Computed values

| Crystal | Case | Method | Remark | Initial-state oxygen 1s core-electron binding energy minus its mean value in the film without defects [eV] | Initial-state chemical shift of the O 1s XPS binding energy from the same atom's defect-free value [eV] |
|---|---|---|---|---|---|
| amorphous form of InGaZnO4 | O atom (bonded to 1 Ga and 3 Zn; 3.91 Å from the defect) at an O vacancy (charge +2; the missing O was bonded to 2 In and 2 Zn; nearest metals Zn at 2.1 Å, In at 2.3 Å, In at 2.4 Å, Zn at 2.6 Å and Ga at 3.2 Å) | DFT (r2SCAN) | not checked against measurements; a learned potential made the glass; without the cell's charged background, about 0.2 eV higher per unit of positive charge; with the core hole its sign may differ | 0.50 | 0.16 |